{"compound": "V_N–H pair near the SiO₂/GaN heterointerface on the polar faces", "system": "depth 5.9 Å in the GaN, N-polar (0001̄) face against SiO₂, interface 2", "method": "DFT-HSE06", "remark": "one site in one model; the passivant doesn't stay bonded at the defect; its depth differs with its charge", "total spin magnetization in charge state +3 [μB]": 1, "shortest bond length of the H atom, to N, charge state +3 [Å]": 1.020, "IAO charge on the hydrogen atom (q = +3) [e]": 0.27, "maximum Hirshfeld spin moment on a single atom (Ga), charge state +3 [μB]": 0.18}
{"compound": "H-containing P_C complex near the SiO₂/4H-SiC(112̄0) interface", "system": "interface 1, depth 2.1 Å on the 4H-SiC side", "method": "DFT-HSE06", "remark": "one site in one model", "total spin magnetization in charge state -1 [μB]": 1, "maximum Hirshfeld spin moment on a single atom (C), charge state -1 [μB]": 0.51}
{"compound": "an O vacancy near the interface of orthorhombic HfO2(100) on amorphous SiO2", "system": "4.6 Å into the amorphous SiO2 from interface 2, at a site bonded to 2 Si", "method": "DFT-HSE06", "remark": "one site in one model", "total spin magnetization in charge state +2 [μB]": 0.00, "minimum Si–Si distance across the vacancy (q = +2) [Å]": 5.24}
{"compound": "an O vacancy with added N near the interface of Al2O3 on GaN(0001)", "system": "1.1 Å into the amorphous Al2O3 from interface 2, the N face, (000-1), of GaN against Al2O3", "method": "DFT-HSE06", "remark": "one site in one model", "total spin magnetization in charge state +1 [μB]": 0.00, "nearest-neighbour distance of the N atom (N–N), q = +1 [Å]": 1.601, "IAO charge on the nitrogen atom (q = +1) [e]": -0.73}
{"compound": "F on N's site with added H near the interface of Si3N4 on the polar faces of GaN", "system": "1.2 Å into the GaN from interface 1, the Ga face, (0001), of GaN against Si3N4", "method": "DFT-HSE06", "remark": "one site in one model; its rebonding leaves an atom further out short of a bond", "total spin magnetization in charge state -1 [μB]": 0.00}
{"compound": "O_i point defect near the interface of a-ZrO₂ on a-Al₂O₃", "system": "located 4.4 Å inside the amorphous ZrO₂ layer from interface 2, coordinated by 2 O + 1 Zr at charge +2 and by 3 Zr at charge -2", "method": "DFT-HSE06", "remark": "one site in one model", "total spin magnetization in charge state +2 [μB]": 0.00, "nearest-neighbour distance of the O atom (O–O), q = +2 [Å]": 1.407, "IAO charge on the oxygen atom (q = +2) [e]": 0.00}
{"compound": "interstitial O near the interfaces of the HfO₂/SiO₂ stack on Si(110)", "system": "0.9 Å into the amorphous SiO2 from interface 3, the second interface of SiO2 with HfO2, bonded to 1 Hf + 1 O + 1 Si at charge 0, bonded to 1 Hf + 1 Si at charge -2", "method": "DFT-HSE06", "remark": "one site in one model", "total spin magnetization in charge state 0 [μB]": 0.00, "nearest-neighbour distance of the O atom (O–O), q = 0 [Å]": 1.466, "IAO charge on the oxygen atom (q = 0) [e]": -0.49}
{"compound": "interstitial hydrogen near the interface of SiO₂ with Si₀.₅Ge₀.₅(001) pseudomorphically strained to Si", "system": "distance to interface 2 = 0.4 Å, in a-SiO₂, CN(Si) = 1 at q = +1, CN(Si) = 1 at q = -1", "method": "DFT-HSE06", "remark": "one site in one model; its rebonding leaves an atom further out short of a bond", "total spin magnetization in charge state 0 [μB]": 1, "shortest bond length of the H atom, to Si, charge state 0 [Å]": 1.499, "IAO charge on the hydrogen atom (q = 0) [e]": -0.12, "maximum Hirshfeld spin moment on a single atom (Ge), charge state 0 [μB]": 0.38}
{"compound": "near-interface O vacancy in a-SiO₂/β-Ga₂O₃(010)", "system": "0.8 Å into the β-Ga2O3 from interface 1, at a site bonded to 2 Ga + 1 Si", "method": "DFT-HSE06", "remark": "one site in one model", "total spin magnetization in charge state +2 [μB]": 0.00, "shortest Si–Ga separation across the vacancy, charge state +2 [Å]": 3.11}
{"compound": "Hf-site Al near the a-HfO₂/a-Al₂O₃ interface", "system": "interface 2, depth 1.6 Å into a-HfO₂, 7 oxygen neighbors", "method": "DFT-HSE06", "remark": "one site in one model", "total spin magnetization in charge state -1 [μB]": 0.00, "shortest bond length of the Al atom, to O, charge state -1 [Å]": 1.719, "IAO charge on the aluminum atom (q = -1) [e]": 1.23}
{"compound": "an N vacancy with added 2 H near the interface of Si3N4 on the polar faces of Al0.25Ga0.75N", "system": "1.2 Å into the amorphous Si3N4 from interface 1, the metal face, (0001), of Al0.25Ga0.75N against Si3N4", "method": "DFT-HSE06", "remark": "one site in one model", "total spin magnetization in charge state -1 [μB]": 0.00}
{"compound": "O vacancy with 2 of its neighboring O swapped for 2 N, near the a-SiO₂/a-InGaZnO₄ interface", "system": "within non-crystalline InGaZnO₄, 2.2 Å from interface no. 1", "method": "DFT-HSE06", "remark": "one site in one model", "total spin magnetization in charge state 0 [μB]": 0.00}
{"compound": "Ga_As point defect close to the Al₂O₃/GaAs(001) interface, As-terminated on the GaAs side", "system": "1.5 Å into the GaAs from interface 2, the lower As-terminated (001) face of GaAs against Al2O3, at a site bonded to 1 Al + 1 As + 2 Ga", "method": "DFT-HSE06", "remark": "one site in one model", "total spin magnetization in charge state -2 [μB]": 0.00, "nearest-neighbour distance of the Ga atom (Ga–Ga), q = -2 [Å]": 2.448, "IAO charge on the gallium atom (q = -2) [e]": -0.36}
{"compound": "one H2 molecule on free-standing graphene with a four-atom hole (one C and its three neighbours)", "system": "at the transition state for passing through", "method": "r2SCAN+rVV10", "remark": "the spin state depends on the k-mesh", "magnetic moment from the integrated net spin density [μB]": 1}
{"compound": "O-site N near the a-HfO₂/a-InGa₃Zn₂O₈ interface", "system": "distance to interface 1 = 0.1 Å, in a-InGa₃Zn₂O₈, nearest neighbors 2 × Hf, 1 × In", "method": "DFT-HSE06", "remark": "one site in one model", "total spin magnetization in charge state +2 [μB]": 1, "shortest bond length of the N atom, to O, charge state +2 [Å]": 1.319, "IAO charge on the nitrogen atom (q = +2) [e]": -0.32, "maximum Hirshfeld spin moment on a single atom (N), charge state +2 [μB]": 0.62}
{"compound": "interstitial H near the interface of orthorhombic Hf0.5Zr0.5O2(100) on amorphous Al2O3", "system": "0.1 Å into the amorphous Al2O3 from interface 1, bonded to 1 O at charge +1, bonded to 2 Al at charge -1", "method": "DFT-HSE06", "remark": "one site in one model; the H stays a proton, with its electrons on the stack's own atoms", "total spin magnetization in charge state 0 [μB]": 1, "shortest bond length of the H atom, to O, charge state 0 [Å]": 0.991, "IAO charge on the hydrogen atom (q = 0) [e]": 0.38, "maximum Hirshfeld spin moment on a single atom (Zr), charge state 0 [μB]": 0.47}
{"compound": "V_N near the Al₂O₃/Al₀.₂₅Ga₀.₇₅N(0001) interface", "system": "0.9 Å deep in Al₀.₂₅Ga₀.₇₅N from interface 2, the N-polar (0001̄) face of Al₀.₂₅Ga₀.₇₅N in contact with Al₂O₃, coordinated by 1 Al and 3 Ga", "method": "DFT-HSE06", "remark": "one site in one model", "total spin magnetization in charge state 0 [μB]": 1, "minimum Ga–Ga distance across the vacancy (q = 0) [Å]": 2.82, "maximum Hirshfeld spin moment on a single atom (Ga), charge state 0 [μB]": 0.22}
{"compound": "near-interface H_i at the In₀.₅Ga₀.₅As(110)/Al₂O₃ interface", "system": "6.0 Å into the amorphous Al2O3 from interface 2, the lower (110) face of In0.5Ga0.5As against Al2O3, bonded to 1 O at charge +1, bonded to 2 Al at charge -1", "method": "DFT-HSE06", "remark": "one site in one model; its depth differs with its charge", "total spin magnetization in charge state -1 [μB]": 0.00, "shortest bond length of the H atom, to Al, charge state -1 [Å]": 1.748, "IAO charge on the hydrogen atom (q = -1) [e]": -0.26}
{"compound": "substitutional S on the Si site with added H near the SiO₂/Si(001) interface", "system": "4.0 Å deep in Si, measured from interface 1", "method": "DFT-HSE06", "remark": "one site in one model", "total spin magnetization in charge state +1 [μB]": 0.00}
{"compound": "near-interfacial V_O defect with one N atom added, a-ZrO₂ on a-SiO₂", "system": "within non-crystalline ZrO₂, 0.3 Å from interface no. 1", "method": "DFT-HSE06", "remark": "one site in one model; the defect moves or rebonds away from this site", "total spin magnetization in charge state +2 [μB]": 1, "shortest bond length of the N atom, to O, charge state +2 [Å]": 1.364, "IAO charge on the nitrogen atom (q = +2) [e]": -0.32, "maximum Hirshfeld spin moment on a single atom (N), charge state +2 [μB]": 0.64}
{"compound": "an O vacancy near the interface of SiO2 on the polar faces of Al0.25Ga0.75N", "system": "1.0 Å into the amorphous SiO2 from interface 1, the metal face, (0001), of Al0.25Ga0.75N against SiO2, at a site bonded to 1 Al + 1 Si", "method": "DFT-HSE06", "remark": "one site in one model", "total spin magnetization in charge state -2 [μB]": 0.00, "shortest Si–Al separation across the vacancy, charge state -2 [Å]": 2.59}
{"compound": "one F atom on free-standing monolayer h-BN with a four-atom hole (one N and its three neighbours)", "system": "where it lands", "method": "HSE06-D3(BJ) on r2SCAN+rVV10 geometries", "remark": "bonds of the sheet break open", "magnetic moment from the integrated net spin density [μB]": 1, "computed band gap at Γ for a periodic sheet of 68 atoms [eV]": 1.90}
{"compound": "one Si atom on free-standing graphene with a single C vacancy whose 3 rim atoms are replaced by N", "system": "at the transition state for passing through", "method": "RPBE-D3(0) on r2SCAN+rVV10 geometries", "magnetic moment from the integrated net spin density [μB]": 0.93}
{"compound": "V_O near the HfO₂/GaN(0001) interface", "system": "depth 3.0 Å in a-HfO₂ from interface 1 with the Ga face (0001) of GaN, site with 3 Hf neighbours", "method": "DFT-HSE06", "remark": "one site in one model", "total spin magnetization in charge state 0 [μB]": 0.00, "minimum Hf–Hf distance across the vacancy (q = 0) [Å]": 2.99}